Crystal	Space group	Method	Result	lab value
dolomite calcium magnesium dicarbonate	R-3	HSE06+D3	lattice constant a 4.785 Å; lattice constant c 15.855 Å	a = 4.808, c = 16.01 Å (dolomite)
terbium(III) nitride	Fm-3m	vdW-DF-cx	elastic constant C33 368 GPa; elastic constant C44 119 GPa; elastic constant C66 119 GPa	-